KNa2ScBr6 [R3] by HSE06 hybrid DFT → lattice constant a 7.446 Å, lattice constant c 20.28 Å
MnRhCoSi [F-43m], Ga substitutional on Co, 1 in 8 by r2SCAN meta-GGA → lattice constant a 5.828 Å, mean distance from the doped site to its 8 nearest neighbours 2.594 Å, change in volume per atom 1.702 %
Mo2VSnS8 [P3m1], Sb substituting for Mo (site 1 of 2), 1 in 6 by r2SCAN+rVV10 → lattice constant a 3.342 Å, lattice constant c 24.43 Å, mean distance from the doped site to its 6 nearest neighbours 2.625 Å, change in volume per atom 3.135 %
MgHfNiZn [F-43m] by r2SCAN meta-GGA → lattice constant a 6.310 Å
Ba2AgSi [R3m] by r2SCAN meta-GGA → lattice constant a 4.647 Å, lattice constant c 26.59 Å, density 4.113 g/cm³, mean distance to the nearest neighbour 3.036 Å, shortest distance between two atoms 2.683 Å
ordered In0.8Ga0.2As0.4Sb0.6 [I-4m2] by r2SCAN meta-GGA → lattice constant a 4.454 Å, lattice constant c 31.41 Å, density 5.565 g/cm³, mean distance to the nearest neighbour 2.704 Å, shortest distance between two atoms 2.560 Å
PtPdNi4 [F-43m] by r2SCAN meta-GGA → lattice constant a 6.621 Å
Nb2CN [P3m1], W substitutional on Nb (site 3 of 4), 25% W by r2SCAN meta-GGA → lattice constant a 3.082 Å, lattice constant c 10.64 Å, mean distance from the doped site to its 6 nearest neighbours 2.194 Å, change in volume per atom -2.352 %